{"formula": "bare Ru(0001)", "case": "reaction [C3H4F3S]* + Hf(NMe2)4 → NMe2* + [C3H4F3S]Hf(NMe2)3 (Hf(NMe2)4 = tetrakis(dimethylamido)hafnium) at a full inhibitor layer of CF3C2H4SH (bound by CF3C2H4SH → C3H4SF3* + ½ H2; 5.7 per nm²), less one molecule per cell,, 1.57 nm² cell, gas at 10 Pa", "xc": "transition-state theory on r2SCAN+rVV10", "remark": "not checked against measurements; a surface atom is drawn up, over an unknown barrier; from a constrained structure, not a true saddle; the reference layer relaxed to a lower form; with estimated vibrations", "log10 of the prefactor of the reaction from the adsorbed state in s⁻¹ (250 °C)": 8.6, "log10 of the rate constant of the reaction from the adsorbed state in s⁻¹ (250 °C)": -42.0}
{"formula": "bare copper(111)", "case": "reaction Ru(EtCp)2 → Ru(EtCp)* + EtCp* (Ru(EtCp)2 = bis(ethylcyclopentadienyl)ruthenium) at a full inhibitor layer of octylphosphonic acid (bound by OctPO3H2 → PC8H18O3* + ½ H2; 5.4 per nm²), less one molecule per cell,, A = 1.48 nm², P = 10 Pa", "xc": "transition-state theory on r2SCAN+rVV10", "remark": "not checked against measurements; a surface atom is drawn up, over an unknown barrier; an inhibitor lifts off the surface, over an unknown barrier; from a constrained structure, not a true saddle; includes a rearrangement of the surface; the inhibitors move aside, over an unknown barrier; the reference layer relaxed to a lower form; with estimated vibrations", "log10 of the prefactor of the reaction from the adsorbed state in s⁻¹ (250 °C)": 13.9, "log10 of the rate constant of the reaction from the adsorbed state in s⁻¹ (250 °C)": -35.1}